DFT results

With r2SCAN, we obtain for tetragonal NaMn2N2 [I4/mmm] a magnetic moment of 0.0 μB per atom.
Calculations on CdI2-type SiS2 [P-3m1] with rev-vdW-DF2 yield a magnetic moment of 0.0 μB per atom.
Calculations on stannite AZTS with PBE yield a magnetic moment of 0.0 μB per atom.
Calculations on trigonal PbThF6 [P31c] with r2SCAN+rVV10 yield a magnetic moment of 0.0 μB per atom.
With r2SCAN, we obtain for tetragonal Sc2TiRh5B2 [P4/mbm] a magnetic moment of 0.0 μB per atom.
Calculations on monoclinic BiCdO2Cl [P2_1/m] with HSE06+D3 yield a magnetic moment of 0.0 μB per atom.
With r2SCAN, we obtain for orthorhombic CsHgSbSe3 [Cmcm] a magnetic moment of 0.0 μB per atom.
With PBE, we obtain for hexagonal magnesium wolframate (MgWO4) [P6_3mc] a magnetic moment of 0.0 μB per atom.